Relaxed structures from a DFT study of the aqueous cleavage of the Ge-Ge bond of Ge(OH)-Ge at a corner of a ten-atom cage cut from germanium and capped with H, as on a (111) face (a cluster model of germanium) by HF; 3 further explicit waters

They can include metastable forms and fragments. Learned potentials proposed many of the starting structures.

The reactants' complex (1 F, 10 Ge, 23 H and 4 O atoms, singlet), relaxed in B3LYP-D4 in a continuum of water:
38
pbc="F F F"
O -2.139 -1.059 1.394
Ge -0.716 -0.756 0.185
Ge 1.191 -2.028 1.029
Ge 3.024 -1.71 -0.554
Ge 2.322 -2.508 -2.753
Ge 0.384 -1.244 -3.536
Ge 0.953 1.128 -3.644
Ge 1.637 1.935 -1.443
Ge 3.575 0.665 -0.676
Ge -0.211 1.636 0.128
Ge -1.478 -1.565 -1.985
F -4.08 0.242 1.12
O -1.154 -0.669 3.837
O -1.593 1.993 4.149
O -3.334 2.62 2.132
H -1.813 -0.934 2.334
H 1.573 -1.515 2.44
H 0.809 -3.521 1.164
H 4.259 -2.517 -0.071
H 3.486 -2.351 -3.762
H 1.983 -4.018 -2.688
H -0.038 -1.749 -4.941
H -0.259 1.944 -4.159
H 2.102 1.339 -4.661
H 1.997 3.443 -1.527
H 4.036 1.176 0.711
H 4.76 0.876 -1.651
H -1.453 2.436 -0.331
H 0.169 2.132 1.542
H -2.728 -0.771 -2.432
H -1.878 -3.056 -1.88
H -3.637 1.768 1.737
H -1.276 0.305 3.991
H -0.198 -0.791 3.72
H -3.171 -0.371 1.241
H -2.046 2.208 4.979
H -2.822 3.045 1.426
H -2.233 2.242 3.433

The products' complex (1 F, 10 Ge, 23 H and 4 O atoms, singlet), relaxed in B3LYP-D4 in a continuum of water:
38
pbc="F F F"
O 1.152 -2.751 -1.304
Ge -0.189 -2.157 -0.227
Ge -1.855 -1.024 -1.626
Ge -3.362 0.304 -0.235
Ge -3.247 -0.438 2.087
Ge -1.044 0.016 3.037
Ge -0.418 2.359 2.773
Ge -0.51 3.038 0.432
Ge -2.766 2.662 -0.415
Ge 1.124 1.807 -0.888
Ge 0.625 -1.418 1.973
F -1.009 -3.746 0.166
O 1.806 -1.06 -3.351
O 3.638 -2.477 -0.198
O 4.083 -0.393 -1.944
H 1.494 -1.689 -2.652
H -2.608 -2.141 -2.385
H -1.107 -0.159 -2.661
H -4.803 0.092 -0.772
H -3.552 -1.953 2.175
H -4.329 0.294 2.918
H -1.055 -0.338 4.548
H -1.383 3.243 3.602
H 1.004 2.579 3.347
H -0.169 4.548 0.325
H -3.772 3.517 0.395
H -2.87 3.115 -1.893
H 0.929 2.041 -2.401
H 2.571 2.213 -0.523
H 1.983 -0.709 1.789
H 0.866 -2.714 2.783
H 2.032 -2.738 -0.845
H 0.996 0.298 -0.63
H 1.155 -0.341 -3.334
H 3.864 -1.694 -0.76
H 3.511 -2.115 0.692
H 3.945 0.463 -1.507
H 3.269 -0.532 -2.49

An intermediate (1 F, 10 Ge, 23 H and 4 O atoms, singlet), relaxed in B3LYP-D4 in a continuum of water:
38
pbc="F F F"
O -2.272 -1.916 0.713
Ge -0.986 -0.639 -0.22
Ge 1.439 -1.021 -0.131
Ge 2.572 1.036 -0.824
Ge 1.604 1.889 -2.896
Ge -0.719 2.56 -2.562
Ge -0.898 4.144 -0.715
Ge -0.056 3.084 1.314
Ge 2.324 2.672 0.968
Ge -1.233 0.973 1.714
Ge -2.058 0.579 -2.055
F -1.061 -2.36 -1.457
O -1.207 -4.065 1.536
O 0.497 -2.878 3.33
O 0.058 -4.593 -0.817
H -2.694 -1.525 1.496
H 1.846 -1.313 1.338
H 1.899 -2.231 -0.974
H 4.073 0.708 -1.052
H 1.686 0.808 -4.003
H 2.434 3.099 -3.394
H -1.263 3.197 -3.87
H -0.084 5.423 -1.035
H -2.374 4.581 -0.546
H -0.248 4.045 2.52
H 3.051 3.989 0.596
H 2.993 2.137 2.259
H -0.676 0.37 3.037
H -2.719 1.315 2.029
H -2.234 -0.307 -3.31
H -3.472 1.001 -1.584
H -0.555 -3.73 2.199
H -0.67 -4.368 0.759
H -1.847 -2.814 1.032
H 1.178 -3.437 3.735
H 0.993 -2.257 2.768
H -0.332 -3.725 -1.124
H 1.013 -4.43 -0.773

An intermediate (1 F, 10 Ge, 23 H and 4 O atoms, singlet), relaxed in B3LYP-D4 in a continuum of water:
38
pbc="F F F"
O -2.298 -1.288 -1.065
Ge -1.179 0.24 -0.778
Ge -1.175 0.928 1.581
Ge 0.984 1.979 2.054
Ge 1.749 3.122 0.033
Ge 2.465 1.522 -1.669
Ge 4.05 -0.099 -0.76
Ge 3.035 -1.331 1.095
Ge 2.639 0.356 2.826
Ge 0.996 -2.593 0.399
Ge 0.506 0.356 -2.557
F -2.531 1.36 -1.437
O -4.026 -1.437 0.802
O -4.85 1.029 0.011
O -1.238 -3.47 -1.935
H -3.567 -1.339 1.651
H -1.473 -0.329 2.422
H -2.354 1.916 1.739
H 0.703 3.043 3.15
H 0.627 4.031 -0.528
H 2.941 4.046 0.389
H 3.081 2.294 -2.867
H 4.478 -1.043 -1.916
H 5.329 0.676 -0.344
H 4.174 -2.245 1.65
H 3.901 1.158 3.253
H 2.09 -0.296 4.123
H 0.257 -1.196 0.023
H 0.373 -2.602 1.874
H -0.17 1.1 -3.731
H 0.791 -1.096 -2.989
H -1.876 -2.158 -1.401
H -2.971 -1.458 -0.303
H -5.615 0.997 -0.584
H -4.083 1.229 -0.568
H -4.417 -0.543 0.611
H -0.939 -3.343 -2.85
H -0.408 -3.519 -1.403

An intermediate (1 F, 10 Ge, 23 H and 4 O atoms, singlet), relaxed in B3LYP-D4 in a continuum of water:
38
pbc="F F F"
O -0.01 -0.977 -2.38
Ge -1.121 -1.2 -0.923
Ge -3.055 0.297 -1.162
Ge -3.034 1.971 0.614
Ge -2.652 0.795 2.718
Ge -0.322 0.089 2.856
Ge 1.16 2.01 2.598
Ge 0.951 3.076 0.405
Ge -1.4 3.751 0.232
Ge 1.701 1.68 -1.527
Ge 0.146 -1.595 1.152
F -1.668 -2.884 -1.41
O 1.865 -2.661 -2.449
O 0.567 -4.545 -1.239
O 3.743 -1.469 -1.115
H 1.094 -1.953 -2.466
H -2.984 0.882 -2.589
H -4.303 -0.612 -1.071
H -4.462 2.583 0.627
H -2.972 1.733 3.909
H -3.605 -0.421 2.833
H -0.074 -0.608 4.223
H 2.616 1.529 2.841
H 0.84 2.992 3.759
H 1.687 4.446 0.6
H -1.707 4.352 -1.168
H -1.755 4.873 1.247
H 3.07 1.228 -0.814
H 2.374 2.9 -2.306
H -0.299 -3.002 1.615
H 1.64 -1.668 0.778
H 0.471 -0.1 -2.276
H 2.612 -2.248 -1.889
H 1.463 -3.457 -1.956
H -0.318 -4.125 -1.267
H 0.483 -5.358 -1.761
H 3.475 -0.529 -1.048
H 3.781 -1.776 -0.194
